{"formula": "Al3GaIn2P6", "sg": "P3m1", "case": "Hf incorporated on the In sublattice (Hf_In) (site 1 of 2), 1 in 6", "xc": "DFT (r2SCAN)", "theoretical HOMO-LUMO gap [eV]": 0.000}
{"formula": "CdHgZn6Se8", "sg": "Cm", "xc": "MACE-MPA-0 (machine-learned potential)", "bulk modulus B [GPa]": 52}
{"formula": "YbKS2", "case": "(11-20)-oriented film, about 8 Å thick, with Na for the outermost K", "xc": "DFT (r2SCAN)", "remark": "4f levels left out", "electron affinity [eV]": 2.42}
{"formula": "CuV12Ge3", "sg": "Pmmm", "case": "neutral vanadium-site vacancy (v_V) (site 1 of 5), 32-atom cell", "xc": "SOGGA11", "density of electronic states g(E) within roughly 0.4 eV on either side of the Fermi level [states/eV per atom]": 1.186}
{"formula": "TaS2", "sg": "R-3m", "case": "Li incorporated on the Ta sublattice (Li_Ta), 1 in 8", "xc": "hybrid DFT (HSE06)", "remark": "doubtful: it includes the strain energy of another functional's geometry", "substitutional energy [eV]": 1.41}
{"formula": "Mo10Ta", "sg": "C2/m", "case": "(110) face, 8.3 Å film", "xc": "DFT (PBEsol)", "electron work function [eV]": 4.18}
{"formula": "NaH3PNO3", "sg": "P63", "case": "Ag incorporated on the Na sublattice (Ag_Na), 1 in 6", "xc": "DFT (PBEsol)", "substitutional energy [eV]": 3.65}
{"formula": "ilmenite-type NbLiO3", "xc": "SevenNet-0 (machine-learned potential)", "bulk modulus B [GPa]": 76, "lab value": "NbLiO3 (R3c): bulk modulus = 112 GPa"}
{"formula": "IrPbKH6", "sg": "P3m1", "case": "neutral K-site vacancy (V_K), 72-atom cell, from the pure elements", "xc": "AM05", "remark": "doubtful: it includes the strain energy of another functional's geometry", "formation energy E_f [eV]": 2.52}
{"formula": "IrHf2", "sg": "I4/mmm", "case": "(100) face, 8.1 Å film", "xc": "DFT (r2SCAN)", "surface energy σ [J m⁻²]": 2.56}
{"formula": "Al2CoHf", "sg": "Cmcm", "case": "(001) face, 9.9 Å film", "xc": "mBEEF", "density of electronic states g(E) within roughly 0.2 eV on either side of the Fermi level [states/eV per atom]": 0.455}
{"formula": "In2Zr6N", "sg": "Fm-3m", "case": "(111) face, 20.6 Å film", "xc": "optPBE-vdW", "theoretical band-gap energy [eV]": 0.00}
{"formula": "CdInBr3", "sg": "Pnma", "case": "(010) face, 8.1 Å film", "xc": "N12", "ionisation energy [eV]": 5.79}
{"formula": "Ge3Si", "sg": "Pmm2", "case": "In incorporated on the Ge sublattice (In_Ge) (next to 4 Ge), 1 in 24", "xc": "hybrid DFT (HSE06)", "substitutional energy [eV]": 0.96}
{"formula": "CoMn3Mo2", "sg": "R-3m", "xc": "PET-OMat-S (machine-learned potential)", "G_VRH [GPa]": 107.5, "VRH Young's modulus [GPa]": 281.6, "elastic stiffness coefficient c11 [GPa]": 385.4, "elastic stiffness coefficient c12 [GPa]": 168.0, "elastic stiffness coefficient c13 [GPa]": 174.2, "elastic stiffness coefficient c33 [GPa]": 417.6}
{"formula": "NiHfAs2", "sg": "P4/nmm", "case": "(100) surface, 7.6 Å film", "xc": "r2SCAN+rVV10", "density of electronic states g(E) within roughly 0.2 eV on either side of the Fermi level [states/eV per atom]": 0.724}